Calculated properties

Task: estimate the PBEsol on r2SCAN geometries result for phosphorus in place of an copper atom in amorphous Cu50Ta50 (sample mean, one value per site) (remark: not checked against measurements; a learned potential made the glass; only 1 site gave a value; sites were chosen for an easy hop of the host's atom).
Answer: defect-pair binding energy with a neighbouring V_Cu (positive: attractive, negative: repulsive) 0.17 eV and Em (hop into adjacent Cu vacancy) 1.66 eV